First-principles data

| crystal | system | theory | remark | stable charge state with the Fermi level at the valence band maximum of bixbyite In$_2$O$_3$ [e] | energetically favoured charge state with the Fermi level at the CB edge of bixbyite-phase In$_2$O$_3$ [e] |
|---|---|---|---|---|---|
| O vacancy with 2 N in place of 2 O beside it near the interface of amorphous Al2O3 on bixbyite In2O3(001) | 0.1 Å from interface 1 on the amorphous Al$_2$O$_3$ side | HSE06 | one site in one model; shallow levels aren't counted; includes a wider rearrangement of the stack | 3 | 0.00 |